First-principles data

| Compound | System | Functional | Minimum adsorbate–surface O–Ir distance [Å] | O–C bond length in the adsorbate [Å] | C–H bond length in the adsorbate [Å] |
|---|---|---|---|---|---|
| HCOO on Ir(111) with 2.5 Me-amd nm⁻² preadsorbed | 1.61 nm² cell, Me-amd: N,N'-dimethylacetamidinate | rev-vdW-DF2 | 2.15 | 1.26 | 1.11 |